Computed values

compound, symmetry, case, method, result, experiment
hexagonal Nb5NiGe3, P6_3/mcm, -, r2SCAN, K0 193 GPa, -
orthorhombic ThCoGe2, Cmcm, "(010) facet, no spin", r2SCAN, surface energy per unit area 1.38 J/m², -
rhombohedral Ti2Mo2Tc2Al, R-3m, (02-27) facet, r2SCAN, surface energy per unit area 2.62 J/m², -
NaGaTe2, I4/mcm, -, "the study of doping limits (r2SCAN+rVV10, against HSE06's band edges)", EF − EV at the p-type doping limit -0.24 eV; E_CBM − E_pin for n-type doping -0.17 eV, -
monoclinic AgInZrF8, Cc, -, r2SCAN, rigidity modulus 23 GPa; Young's modulus (Y) 61 GPa, -
wurtzite BeTe, P63mc, -, HSE06, volume per atom 22.3 Å3/atom, -
tetragonal Ba3Cu2Sc2O5Te2, I4/mmm, -, HSE06, volume per atom 18.6 Å3/atom, -
orthorhombic NbFeSi2, Pbam, (121) facet, r2SCAN, surface energy per unit area 2.10 J/m², -
rhombohedral Ba3Ir2O9, R-3c, -, HSE06, computed band gap 2.32 eV, -
Cu2In3, I4/mmm, -, r2SCAN+rVV10, volume per atom 19.9 Å3/atom, -
monoclinic GeIrSe, P2_1/c, -, r2SCAN, K0 145 GPa, -
RhInSb, F-43m, -, r2SCAN, net magnetic moment μ 0.00 Bohr magnetons per atom, -
hexagonal KB2C4N2, P-6m2, -, r2SCAN, computed band gap 0.00 eV, -
tetragonal La4Bi2MgO4, I4/mmm, -, HSE06 with spin-orbit coupling, HSE06 direct–fundamental gap difference including SOC 0.03 eV; Eg(HSE06) − Eg(HSE06+SOC) 0.54 eV, -
Na3Sr4AgTe4F4, P-42m, -, r2SCAN+rVV10, computed band gap 2.57 eV, -
Hf4Zr5N10, P63/mmc, -, r2SCAN, K0 238 GPa, -
zircon-type YVO4, -, -, r2SCAN, K0 139 GPa, bulk modulus = 138 GPa
rhombohedral TaWC2, R-3m, -, r2SCAN, K0 362 GPa, -
ScZrMnAl2Si, Cmc21, -, r2SCAN, ΔEf -0.56 eV/atom, -
tetragonal Ti2PdSn, I4/mmm, -, r2SCAN, net magnetic moment μ 0.54 Bohr magnetons per atom, -
monoclinic Ag2HgSiSe4, Pc, -, r2SCAN+rVV10, net magnetic moment μ 0.00 Bohr magnetons per atom, -
monoclinic Zn2Te3O8, C2/c, ion: Mn2+, "r2SCAN+U, scaled to measurement", Mn²⁺ emission energy (r2SCAN+U) 1.62 eV, -
NiAs-type MgTe, P63/mmc, (10-10) surface, r2SCAN+rVV10, surface energy per unit area 0.61 J/m², -
orthorhombic Tm2Hf2O7, Ama2, -, "HSE06, of the electrons alone, at long wavelengths", birefringence δ 0.043; index of refraction 1.990, -